Within PBEsol, Ti2CuAl3 (R-3m) is found to have a bulk modulus of 128 GPa.